Simulation summary

At the DFT-HSE06 level, a free-standing 2D crystal of boron phosphide (P6_3/mmc, No. 194) (3 layers) shows a computed electronic band gap of 0.6 eV. When bulk BP (F-43m) is measured, the band gap is 2.0 eV (298 K). At the DFT-PBEsol level, 4H-silver shows a density of states N(E) averaged over approximately E_F ± 0.2 eV of 0.279 states/eV per atom and an average Fermi velocity of 13.54 10⁵ m/s.